Simulation summary

gaseous AlF2I, 10 Pa mixed with 100 Pa of N2 | unimolecular rate theory on CCSD(T)//PBE0-D3(BJ) (remark: the same calculation in ωB97M-V missed its lab check on main-group rates) | log10 of the upper limit to the total single-step unimolecular decomposition rate in s⁻¹ at 100 °C: -33.5 | log10 of the upper limit to the total single-step unimolecular decomposition rate in s⁻¹ at 200 °C: -23.8 | log10 of the upper limit to the total single-step unimolecular decomposition rate in s⁻¹ at 300 °C: -17.6 | log10 of the upper limit to the total single-step unimolecular decomposition rate in s⁻¹ at 400 °C: -13.3
wurtzite GaN doped with 16.7% Sb on the cation sites, fully relaxed, single Ga40Sb8N48 SQS | DFT (PBEsol) (remark: not checked against measurements; the gap is narrow, which makes responses unsure) | open-circuit longitudinal sound velocity along the c axis: 6.74 km/s
bare Ge(100), with buckled dimers (p(2×2)), reaction HfCl4 → HfCl3* + Cl* (dissociative adsorption), 1.28 nm² cell | r²SCAN+rVV10 | ZPE correction to the activation barrier, relative to the adsorbed state: 0.00 eV | zero-point vibrational contribution to the energy of the activated complex, relative to the separated reactants: 0.02 eV | change in the pre-reaction adsorption energy on including ZPE: 0.02 eV | zero-point energy correction to the reaction energy from the separated reactants to the product: 0.02 eV
clean TiN(100), surface Ti atom (bonded to H and 5 N; 0.1 Å below the adsorbate-free surface's top heavy atom) beside intact adsorbed SiH(NMe2)3, θ = 0.86 nm⁻² | r²SCAN ΔSCF on r²SCAN+rVV10 geometries (remark: its lab check passed, but had no case like this) | ΔEB(Ti 2p3/2) relative to the substrate line: 0.04 eV | Ti 2p3/2 BE shift from the substrate line (initial-state part only): 0.09 eV | final-state contribution to the Ti 2p3/2 core-level shift relative to the substrate peak: -0.05 eV